Simulation summary

r2SCAN+rVV10 gives a 2D sheet of NbTeSe (remark: doubtful: it includes the strain energy of another functional's geometry) an enthalpy of formation of -0.66 eV per atom. WC gives Nb4TlO5F (No. 123) an enthalpy of formation of -2.19 eV per atom. PBEsol predicts that SnAgAu2 (No. 225) has an enthalpy of formation of -0.08 eV per atom. Measurements on Ta2O5 (phase not stated) find a formation enthalpy of -2020 kJ/mol. PBE gives ditantalum pentoxide (No. 55) (remark: doubtful: it includes the strain energy of another functional's geometry) an enthalpy of formation of -2.74 eV per atom. PBEsol predicts that MoTaO4 (No. 109) has an enthalpy of formation of -2.39 eV per atom. SevenNet-l3i5 (machine-learned potential) gives Mg11Co2 (No. 217) an enthalpy of formation of 0.05 eV per atom. r2SCAN gives HfSi2O6 (C2) an enthalpy of formation of -3.23 eV per atom. PBEsol predicts that SnTiBa2O6 (No. 225) has an enthalpy of formation of -2.81 eV per atom.